Computed values

DFT-r2SCAN predicts that Gd2Ge2O7 [P1, no. 1] has a bulk modulus B_0 of 121 GPa.
DFT-r2SCAN predicts that Zn2SiO4 [I-42m] has a modulus of elasticity in shear of 37 GPa and a Young modulus of 99 GPa.
r²SCAN+U+rVV10 predicts that MoOF3 [Cm, no. 8] has a formation energy of -2.5 eV atom⁻¹.
DFT-r2SCAN gives technetium manganese boride (TcMnB2) [I4_1md, no. 109] a mean atomic volume of 9 A^3/atom.